clean AlSb(110) surface, reaction Sb(CH3)3(g) → Sb(CH3)2* + CH3* (dissociative adsorption; Sb(CH3)2 goes to the Sb atom and CH3 to the Al atom) at two bonded surface atoms (bare Al and bare Sb), lateral cell area of 1.61 nm² by r²SCAN+rVV10 → Bader charge of the reacting Al atom at the transition state 1.96 e, Bader charge of the reacting C atom at the transition state -0.74 e